Within MVS, Zr3MoRu2Si3 (space group Cm, #8) is found to have a density of states within about 0.4 eV of the Fermi level of 0.357 states/eV per atom.
Within r2SCAN, zinc at the lithium position (Zn_Li) (next to 1 As, 3 Li and 2 Sb) in Cs2Li4AsSb (space group Pmm2, #25) (on 1 of 16 sublattice sites) is found to have a lattice constant a of 4.632 Å, a lattice constant b of 7.311 Å, a lattice constant c of 6.980 Å, a mean distance from the doped site to its 6 nearest neighbours of 2.807 Å and a change in volume per atom of 0.097 %.
A (10-10) slab of triberyllium dinitride (space group P6_3/mmc, #194) (9.8 Å thick film) was studied in PBEsol, where its electron affinity equals 2.22 eV.
The (110) surface of RbAlS2 (space group Ama2) (13.1 Å film) was studied in HSE12+SOC, where its electron affinity equals 2.19 eV.
A thin film exposing the (010) face of NbPd2 (about 10 Å thick, with silver in place of the outermost palladium) was studied in r2SCAN, where its density of states within about 0.2 eV of the Fermi level equals 0.706 states/eV per atom.
Within r2SCAN, a (0 0 1) slab of Pd3Cu2 (space group P4/mmm, #123) (9.0 Å thick film) is found to have a work function of 5.05 eV.
Within PBEsol, a (11-20) slab of Ge2Te3 (space group R-3m, #166) (4.1 Å thick film) is found to have a density of states within about 0.2 eV of the Fermi level of 0.589 states/eV per atom.
A (1 1 0) slab of Ti3CN2 (space group Cmcm, #63) (8.0 Å thick film) was studied in LDA, where its density of states within about 0.2 eV of the Fermi level equals 0.295 states/eV per atom.